Simulation summary

When 1.56 at.% S-substituted Ge (Fd-3m, impurity density 6.8×10²⁰ cm⁻³) (periodic charge-neutral doping, pristine r2SCAN lattice constants, SOC not included, using the L-valley conduction band edge) is calculated with LAK on r2SCAN geometries (remark: not checked against measurements; its carriers are neither clearly free nor bound), the energy of the conduction valley at Γ relative to the band edge (undoped host) is 0.032 eV and the energy of the conduction valley at 0.81 of the way from Γ to X relative to the band edge (undoped host) is 0.301 eV.
When layered hexagonal (held flat) GaN with Mg on 16.7% of the cation sites and Hf on 16.7% of the cation sites (clamped to the wurtzite phase's (0001) plane at +2% biaxial strain, one quasi-random Ga32Mg8Hf8N48 cell) is calculated with DFT-PBEsol (remark: not checked against measurements), the energy relative to the wurtzite film is 230.1 meV per formula unit.
We ran r2SCAN on HSE06 geometries on the magnesium-titanium pair (Mg_Zr–Ti_Zr) in monoclinic zirconium dioxide in P21/c, #14 (charge -1, spin 1/2, about C1 symmetry, nucleus: O with 2 Zr at 2.01 to 2.04 Å and 1 Mg at 2.10 Å, 2.71 Å from the atom with the most spin) (remark: this charge is never the stable one; in a test radical the isotropic part was over 25% off the all-electron value) and found that its isotropic ¹⁷O hyperfine coupling a is -11.0 MHz and its axial ¹⁷O hyperfine coupling b (A∥ = a + 2b) is -10.5 MHz.
When an H atom (of a hydroxyl; nearest O at 0.970 and 2.42 Å; its O has Ga at 1.88 Å (which has 5 O), Zn at 2.12 Å (4 O)) at interstitial H (charge +1; as a hydroxyl; nearest metals Ga at 2.4 Å, Zn at 2.7 Å, Ga at 2.8 Å, Zn at 2.8 Å and Ga at 3.4 Å) in a-GaZnO (Ga:Zn = 1:1) is calculated with DFT (r2SCAN) (remark: such values missed their lab check, which had only other elements; a learned potential made the glass), the quadrupole coupling C_Q of ²H is 0.286 MHz and the field-gradient asymmetry η is 0.06.
When the hydrolysis of the Si-Si bond in Si(SiH3)(OH)2-SiH3 (a cluster model of silicon) in aqueous solution (in neat water with 4 additional explicit waters, direct route without adduct formation) is calculated with ωB97M-V/SMD//B3LYP-D4 (remark: this method missed its lab check), the Gibbs energy of the reactant complex relative to the separated reactants (25 °C) is 13.1 kJ/mol, the Gibbs energy of the first transition state relative to the separated reactants (Si-O forms, Si-Si breaks and H transfer, 25 °C) is 88.2 kJ/mol, the Gibbs energy of the intermediate relative to the separated reactants (with the bond broken and a new group on the center, 25 °C) is 70.6 kJ/mol and the Gibbs energy of the product complex relative to the separated reactants (25 °C) is -95.8 kJ/mol.
When an N vacancy near the interface of SiO2 on the polar faces of GaN (GaN (000-1) N-face against SiO2, interface 2, 5.9 Å into GaN, site bonded to 4 Ga) is calculated with DFT (r2SCAN) (remark: one site in one model; one charge is only metastable; not converged with the cell's size; the same calculation in HSE06 missed its lab check), the transition level above valence band of GaN (+3/+2) is -0.02 eV and the transition level above valence band of GaN (+3/+1) is -0.04 eV.
When the reaction NH3(g) + Cl* → NH2* + HCl(g) (exchange with a surface group; the molecule's H atom bonds to the surface group's Cl atom, and the rest of the molecule stays on the surface) at a surface In atom on otherwise unpassivated InN(10-10) surface (N-H at a neighbouring site, 1.61 nm² periodic surface cell) is calculated with r2SCAN+rVV10 (remark: not checked against measurements; a higher saddle may lie on the way; the barrier may be largely the molecule's release from another site; the products lie above the transition state; the saddle covers only part of the step; the saddle may be that of another motion), the activation barrier (from the adsorbed state) is 1.31 eV, the transition-state energy (relative to the separated reactants) is -0.41 eV and the overall barrier (largest rise from any state to a later one, desorption included) is 2.70 eV.
When SiMe3(NMe2) adsorbed on GaAs(110), with one OH on each top Ga and one H on each top As (coverage 0.74 per nm², reacted: SiC5H16N (with H from the surface, unbound)) is calculated with HSE06-D3//r2SCAN+rVV10 (remark: not checked against measurements; the surface is metastable, as it has a lower form; other products may be lower), the reactive adsorption energy from the gas (negative if exothermic) is -1.52 eV.
When the reaction Al(CH3)3* → Al(CH3)2* + CH3* on Al-terminated RuAl(100) precovered with 1.9 dmbd per nm² (1.61 nm² cell, dmbd: 2,3-dimethylbutadiene) is calculated with r2SCAN+rVV10//rev-vdW-DF2 (remark: the same calculation in rev-vdW-DF2 missed its lab check on clean surfaces' barriers; the program warned about an electronic state), the reverse activation barrier from the separately adsorbed products is 1.39 eV.
When the dissociation of adsorbed SiH2I2 into adsorbed SiHI2 and H on PF3-precovered Co/Si-terminated CoSi(100) (4.3 PF3/nm²) (supercell area of 1.17 nm²) is calculated with rev-vdW-DF2 (remark: not checked against measurements), the reaction energy (each species adsorbed separately) is -0.04 eV.
When tantalum at the titanium position (Ta_Ti) in rhombohedral BTO is calculated with DD-RSH-CAM (remark: this method missed its lab check on levels), the emission width at 300 K (hole capture at charge 0) is 0.73 eV.
When a shorted capacitor of polar (Pca21) Hf0.5Zr0.5O2 (001) on Ti-ended TiN(111) and under Ta-ended TaN(111) (8 cation planes thick, ordered alloy, rock-salt TiN and rock-salt TaN strained to fit the film, abrupt single-domain model, polarization counted from cubic fluorite, polarized away from the top interface, at the interface that the polarization points away from) is calculated with r2SCAN+rVV10 (remark: not checked against measurements; an electrode reconstructed; the film became distorted at an interface), the distance from the film's outermost cations to the electrode's first plane is 2.78 Å, the buckling of the electrode's first plane is 0.10 Å, the Bader charge of the nearer half of the electrode is 4.97 e/nm², the mean Bader charge of the film's outermost O is -1.35 e and the greatest height of the film's O beyond its outermost cations is 1.56 Å.
We ran optB88-vdW//rev-vdW-DF2 on the reaction CH3CH2I* → CH3CHI* + H* on Ir(111) precovered with 4.8 I per nm² (1.03 nm² cell) (remark: not checked against measurements; an adsorbed state may be short-lived) and found that its reaction energy (each species adsorbed separately) is 0.19 eV.
We ran LC-ωPBE-D3(BJ)/SMD//B3LYP-D4 on Si–Br bond scission via acid hydrolysis with H3O⁺(aq) in the post-halogen-etch silicon model cluster Si(SiH3)3–Br (1 extra explicit H2O, 1 M etchant, associative mechanism) (remark: this method missed its lab check; rough, as its top isn't a saddle; with so few waters the barrier may be far off) and found that its Gibbs energy barrier at 25 °C (largest rise from the reactants or any minimum reached first) is 122.0 kJ/mol and its log10 of the Eyring rate per bond in s⁻¹ (25 °C, 1 mol/L of etchant) is -8.6.
When an extra Co atom in amorphous La2Hf2O7 (Fermi level at mid-gap) is calculated with HSE06 on r2SCAN geometries (remark: not checked against measurements; a learned potential made the glass), the most stable charge state is 2 e.
When the loss of one O atom from adsorbed HCOOH to the Ru(0001) surface, leaving CHOH* and O*, at a chlorine precoverage of 5.9 atoms per nm² (supercell area of 1.02 nm²) is calculated with harmonic transition-state theory on optB88-vdW//rev-vdW-DF2 (remark: the same calculation in rev-vdW-DF2 missed its lab check on clean surfaces' barriers; an adsorbed state may be short-lived), the log10 of the backward rate constant in s⁻¹ (300 °C, per site at unit coverages) is 4.9.
When an O atom (bonded to 4 In; 3.94 Å from the defect) at an O vacancy holding one H (charge +1; as H on metal; the missing O was bonded to 3 In; nearest metals In at 2.1 Å, In at 2.3 Å, In at 2.5 Å, In at 3.1 Å and In at 3.2 Å) in In-Ga-Zn oxide (amorphous, 4:1:1 metal atomic ratio) is calculated with DFT (r2SCAN) (remark: such values missed their lab check; a learned potential made the glass), the quadrupole coupling C_Q of ¹⁷O is -2.14 MHz and the field-gradient asymmetry η is 0.17.
We ran ωB97X-D3(BJ) on the product complex of the gas-phase ligand exchange ZrF4 + GeH4 → ZrHF3 + GeH3F (singlet) and found that its Ge-F distance (bond that the reaction forms) is 1.81 Å and its Ge-F Mayer bond order (bond that the reaction forms) is 0.69.
When the first-formed intermediate of Si-Si bond scission in SiH2(OH)-SiH3 (cluster model of silicon) by NH2O⁻ in aqueous solution (3 further explicit waters, etchant at 1 mol/L, associative path; at this point: adduct) is calculated with B3LYP-D4/C-PCM, the Si-Si distance (bond to the leaving group) is 2.366 Å.
We ran RPBE on r2SCAN geometries on yttrium at the platinum position (Y_Pt) in platinum dialuminide in Fm-3m, #225 (chemical potentials bounded by the elemental phases or spontaneous vacancy formation, competing compounds not considered) (remark: not checked against measurements) and found that its solution energy (Pt-rich, Y from bulk Y) is 3.29 eV and its solution energy (Al-rich, Y from bulk Y) is 0.65 eV.
We ran TASK on Cu replacing Ga near the interface of an amorphous SiO2 layer on amorphous InGaZnO4 (depth in a-InGaZnO4 = 2.8 Å, relative to interface 1) (remark: one site in one model; the glass itself may hold the carrier; includes a wider rearrangement of the stack; involves a charge at which the stack's own anions bond to each other) and found that its transition level above valence band of amorphous InGaZnO4 (+1/-1) is 0.18 eV.
When the reaction Ca* + 2 Htfac(g) → Ca vacancy holding 2 H + Ca(tfac)2(g) (tfac = trifluoroacetylacetonate) at a top Ca atom (originally bonded to 5 O) on bare CaO(100) (1.37 nm² cell) is calculated with HSE06-D3(BJ)//r2SCAN+rVV10 (remark: r2SCAN+rVV10 missed its lab check on which materials etch), the overall reaction energy per atom removed is -0.53 eV.
We ran DFT (r2SCAN) on vacancy-assisted sodium migration in dititanium nitride in P42/mnm, #136 (Ti-site species + V_Ti pair, chemical-potential range cut off by elemental precipitation or spontaneous vacancies, stability against other compounds not imposed) (remark: this method missed its lab check; diffusion in real samples may be far faster) and found that its activation energy of diffusion with equilibrium vacancies (Ti-rich) is 5.92 eV and its activation energy of diffusion with equilibrium vacancies (N-rich) is 3.71 eV.
We ran DFT-PBEsol on trinickel aluminide in Pm-3m, #221 (Cu3Au-type (L1_2), tensile loading in the [100] direction, zero transverse and shear stresses) (remark: not checked against measurements; in PBEsol an instability sets in before the peak) and found that its engineering tensile strain at the peak stress is 35 %.